1. trigonal Mg₆S₂Se₃Te (space group P3m1): r²SCAN lattice constant a 4.194 Å, lattice constant c 20.53 Å
2. tetragonal Sr₂ZrSnO₆ (space group I4/m): PBE lattice constant a 5.790 Å, lattice constant c 8.339 Å, density 5.715 g/cm³, mean distance to the nearest neighbour 2.195 Å, shortest distance between two atoms 2.080 Å